Computed values

HSE06 predicts that a Ce_Si center in non-crystalline NaSiO (atomic ratio Na:Si:O = 22.2:22.2:55.6) (remark: this method failed its lab check; a learned potential made the glass; HSE06 spreads holes too much in silica) has a standard deviation of the (0/-1) charge transition level above the VBM across sites of 0.65 eV.